First-principles data

Task: estimate the TASK result for an ultrathin sheet of platinum disulfide in No. 166 (3-layer stack).
Answer: ionization potential 6.02 eV

Task: estimate the optPBE-vdW result for a neutral Li interstitial defect in MgVO2 in No. 12 (32-atom host supercell).
Answer: calculated gap between filled and empty levels 0.000 eV

Q: What does LDA give for C substituting for N (site 2 of 7) in YSc5AlN7 in Cm (1 in 14) (remark: doubtful: it includes the strain energy of another functional's geometry)?
A: The substitution energy is 4.98 eV.

Q: What does SevenNet-0+D3(BJ) (machine-learned potential) give for MgZnAl4O8 in Amm2?
A: The bulk modulus is 205 GPa.